{"compound": "KCuO2 (potassium cuprate(III))", "space_group": "Cmcm, orthorhombic", "method": "r2SCAN meta-GGA", "density [g/cm³]": 3.21, "energy above competing phases [meV/atom]": -78}
{"compound": "TlAcSe2", "space_group": "P6_3/mmc, hexagonal", "method": "r2SCAN meta-GGA", "volume [Å³/atom]": 34.7}
{"compound": "MoGa3", "space_group": "I4/mmm", "method": "r2SCAN meta-GGA", "largest atomic moment [μB]": 0.80, "magnetisation [T]": 0.00, "size of the spin polarisation at Fermi level [%]": 0.0, "lead of parallel spins over the best other order [meV per magnetic atom]": -8}
{"compound": "Na2(NH2)Br", "space_group": "Cmm2, orthorhombic", "method": "HSE06+D3", "volume [Å³/atom]": 14.6}
{"compound": "Rh5Zn2In33Ga4", "space_group": "P4, tetragonal", "system": "wavelength: 633, thickness: 10", "method": "r2SCAN meta-GGA", "yellowness b*": 1, "chroma C*": 1, "share of sunlight that a flat surface absorbs [%]": 26, "transmittance of daylight through a film 10 nm thick [%]": 16, "width of the hyperbolic range of photon energy [eV]": 0.00, "contrast of the reflectance between polarisations at 633 nm [points]": 2}
{"compound": "Cs2Te (cesium telluride)", "space_group": "Pnma, orthorhombic", "method": "r2SCAN+rVV10", "net magnetic moment [μB/atom]": 0.00}
{"compound": "Lu3Si5", "space_group": "P-62m, hexagonal", "method": "r2SCAN meta-GGA", "volume [Å³/atom]": 18.1}
{"compound": "K2NiP2", "space_group": "Cmcm, orthorhombic", "method": "r2SCAN+rVV10", "formation energy [eV/atom]": -0.35}
{"compound": "LiSrLuN2", "space_group": "P3m1, trigonal", "method": "r2SCAN meta-GGA", "net magnetic moment [μB/atom]": 0.00}
{"compound": "CsNbMoO6", "space_group": "Cc, monoclinic", "method": "r2SCAN, for one domain at 0 K", "size of the longitudinal piezoelectric coefficient d along c [pC/N]": 8.2}
{"compound": "Ba2CaLaSb3", "space_group": "P2_13, cubic", "method": "r2SCAN+rVV10", "calculated least direct gap [eV]": 0.98}
{"compound": "KBOS", "space_group": "P-6, hexagonal", "system": "wavelength: 1550", "method": "crystal optics for second-harmonic generation (r2SCAN's bands, shifted to HSE06's gap)", "birefringence at 1550 nm": 0.086, "shortest phase-matched harmonic [nm]": 316}
{"compound": "CsKNaPO4", "space_group": "P21/m", "system": "temperature: 300", "method": "Boltzmann equation in PET-MAD, on a structure that the potential relaxed and DFT didn't", "share of the lattice thermal conductivity that is tunnelling between modes at 300 K by the Boltzmann equation in a learned potential [%]": 23, "share of the heat-carrying phonons' scattering that is by four-phonon collisions at 300 K by the Boltzmann equation in a learned potential [%]": 15, "free path beyond which half of the heat is carried at 300 K by the Boltzmann equation in a learned potential [nm]": 8.3}
{"compound": "CsRbGeF4", "space_group": "Pnma", "method": "HSE06 hybrid DFT", "calculated least direct gap [eV]": 4.12}
{"compound": "Ruddlesden–Popper Sr3Ti2O7", "space_group": "I4/mmm, tetragonal", "method": "HSE06 hybrid DFT", "calculated least direct gap [eV]": 3.74}
{"compound": "NbO2I", "space_group": "Pnma", "method": "r2SCAN+D4", "formation energy [eV/atom]": -2.24}